DFT results

Q: What does rVV10 give for a sheet of CrAlSe3 (Cmc21) (1 layer)?
A: The ionisation energy is 5.82 eV.

Q: What does PBEsol give for W substituting for Zr in C15 ZrCr2 (Fd-3m) (1 in 8) (remark: doubtful: the average over energy may be far from the value at the Fermi level itself, and can even change the other way)?
A: The electronic density of states near the Fermi level (within about 0.4 eV) is 0.791 states/eV per atom.